{"formula": "HfTi2GeO8", "sg": "Imm2, No. 44", "xc": "PBE", "electron effective mass [m0]": 0.89}
{"formula": "Cs5NaSe3", "sg": "P-62m, No. 189", "xc": "r²SCAN", "electron effective mass [m0]": 0.35}
{"formula": "GaY3N4", "sg": "Pm, No. 6", "xc": "r²SCAN", "electron effective mass [m0]": 0.34}
{"formula": "magnesium chloride (MgCl2)", "sg": "P42/mnm, No. 136", "xc": "PBE+D3", "electron effective mass [m0]": 0.36}